First-principles data

CaCuP (P6₃/mmc, No. 194), O_P, in the growth that favours it most
functional: r2SCAN with HSE06 band edges
ΔE_f(q = +1) with the Fermi energy at the VBM: 3.71 eV
ΔE_f(q = 0) with the Fermi energy at the VBM: 3.70 eV
ΔE_f(q = -1) with the Fermi energy at the VBM: 3.96 eV

Ba2SeS (R-3m), F on S's site, in the growth that favours it most
functional: r2SCAN+rVV10 with HSE06 band edges
remark: further charges may be stable
ΔE_f(q = +1) with the Fermi energy at the VBM: -1.87 eV
ΔE_f(q = 0) with the Fermi energy at the VBM: 1.00 eV

CdZn3Te4 (P-43m), N on Te's site, in the growth that favours it most
functional: r2SCAN+rVV10 with HSE06 band edges
ΔE_f(q = 0) with the Fermi energy at the VBM: 2.85 eV
ΔE_f(q = -1) with the Fermi energy at the VBM: 2.93 eV

SrCaTeSe (R3m, No. 160), La_Ca, in the growth that favours it most
functional: r2SCAN+rVV10 with HSE06 band edges
ΔE_f(q = +1) with the Fermi energy at the VBM: -1.73 eV
ΔE_f(q = 0) with the Fermi energy at the VBM: 0.64 eV

AlSnSbO₆ (P3̄1c, No. 163), Hᵢ, in the growth that favours it most
functional: r2SCAN with HSE06 band edges
ΔE_f(q = +1) with the Fermi energy at the VBM: -2.45 eV
ΔE_f(q = 0) with the Fermi energy at the VBM: 1.08 eV

AgInTeSe (Cc, No. 9), V_Te, in the growth that favours it most
functional: r2SCAN+rVV10 with HSE06 band edges
ΔE_f(q = +2) with the Fermi energy at the VBM: 1.54 eV
ΔE_f(q = +1) with the Fermi energy at the VBM: 2.31 eV
ΔE_f(q = 0) with the Fermi energy at the VBM: 1.72 eV
ΔE_f(q = -1) with the Fermi energy at the VBM: 3.00 eV
ΔE_f(q = -2) with the Fermi energy at the VBM: 3.85 eV

Na₂Ge₃P₃ (C2/m, No. 12), Hᵢ, in the growth that favours it most
functional: r2SCAN with HSE06 band edges
ΔE_f(q = +1) with the Fermi energy at the VBM: 0.32 eV
ΔE_f(q = -1) with the Fermi energy at the VBM: 3.03 eV

BaNb₂O₆ (Pbam, No. 55), V_O, site 4g at 0.09 0.35 0, in the growth that favours it most
functional: r2SCAN with HSE06 band edges
remark: further charges may be stable
ΔE_f(q = +2) with the Fermi energy at the VBM: -5.28 eV